Computed values

r2SCAN+SOC predicts that a Ru-on-Ir substitution (Ru_Ir) in Hf2ZrIrN in Cmcm (substituted fraction x = 1/6) has a DOS within ~0.4 eV of E_F of 0.463 states/eV per atom.
HSE03 gives a neutral In-on-Cu antisite (site 2 of 2) in Cu6Zn6In in C2/m (26-atom cell) a DOS within ~0.4 eV of E_F of 0.171 states/eV per atom.
MVS gives WFe4Zn in F-43m a DOS within ~0.4 eV of E_F of 0.580 states/eV per atom, a spin polarisation near the Fermi level of 8.90 % and a highest spin moment of any atom of 2.423 μ_B.
DFT-PBEsol predicts that a Sn-on-W substitution (Sn_W) (site 1 of 2) in Ta3W4N7 in P-6m2 (x_Sn = 25%) has a DOS within ~0.4 eV of E_F of 0.299 states/eV per atom.
AM05 gives a Sc-on-Ti substitution (Sc_Ti) in Ti4As3 in I-43d (substituted fraction x = 1/16) a DOS within ~0.4 eV of E_F of 0.782 states/eV per atom.
DFT (r2SCAN) gives a neutral vacant Ta site (Va_Ta) (site 1 of 3) in Ta6Nb2CN3 in P2/m (simulation box of 24 atoms) a DOS within ~0.4 eV of E_F of 0.389 states/eV per atom.
TM gives a neutral vacant In site (Va_In) in InCuGa2O4 in C2/m (simulation box of 32 atoms) a DOS within ~0.4 eV of E_F of 0.103 states/eV per atom.
DFT-PBEsol gives Ni substituting for Cu in Ti2CoCu in Fm-3m (1 in 8) a DOS within ~0.4 eV of E_F of 1.192 states/eV per atom.
r2SCAN+SOC gives neutral Mo on the Ta site (Mo_Ta) in TaNbMoP3 in Cm (simulation box of 36 atoms) a DOS within ~0.4 eV of E_F of 0.396 states/eV per atom.
r2SCAN-L predicts that NiAs-type TiSe in P63/mmc has a DOS within ~0.4 eV of E_F of 0.731 states/eV per atom.
PBEsol+SOC predicts that Nb2VIr5 in Amm2 has a DOS within ~0.4 eV of E_F of 0.775 states/eV per atom, a highest spin moment of any atom of 0.560 μ_B and a maximum absolute site-resolved orbital moment m_orb of 0.006 μ_B.
hybrid DFT (HSE06) gives neutral interstitial C (C_i) in Hf4C3O in Cmmm (simulation box of 32 atoms) a DOS within ~0.4 eV of E_F of 0.175 states/eV per atom.